First-principles data

formula & system & method & remark & result \\
\hline
GaN(0001) slab with a mixed top termination of 75% Ga–OH and 25% Ga–H2O & C atom (in C3H9Si; bonded to 3 H and Si; one of 3 alike) of reacted SiMe3Cl (split into C3H10OSi (with OH from the slab, with no bond to the surface) and Cl (on Ga)), coverage 0.95 per nm² & PBEsol ΔSCF on r2SCAN+rVV10 geometries & its lab check passed, but had no case like this; the slab has an unscreened polarization field; the surface is metastable, as it has a lower form; the slab's own field lowers the top's lines by roughly 0.2 eV against the substrate's; other products may be lower & core-level C 1s binding energy (from the vacuum level of the adsorbate-free surface, calibrated to one measured line) 289.19 eV \\
the aqueous cleavage of the Si-O bond of Si(OH)2-O in the ring Si(OH)2O(SiH2O)4 (a cluster model of SiO2) by H3PO4 with H3O⁺ & 3 further explicit waters, etchant at 1 mol/L, its parts already together, associative path & ωB97M-V/C-PCM//B3LYP-D4 & this method missed its lab check & Gibbs energy barrier at 25 °C (largest rise from the reactants or any minimum reached first) 74.1 kJ/mol; log10 of the Eyring rate per bond in s⁻¹ (25 °C, 1 mol/L of preassociated etchant) -0.2 \\